Computed values

formula, space group, system, theory, remark, a-axis length [Å], lattice parameter b [Å], c-axis lattice parameter [Å], ⟨d⟩ from the doped site to its 12 NNs [Å], volume change per atom [%]
V3RuRh4, "Amm2, #38", "Mn replacing vanadium (Mn_{V}) (site 1 of 3), site fraction 1/12", r2SCAN, "doubtful: the cells may be in different spin or electronic states, so their differences needn't come from the stated change", 4.281, 5.404, 9.340, 2.685, 0.589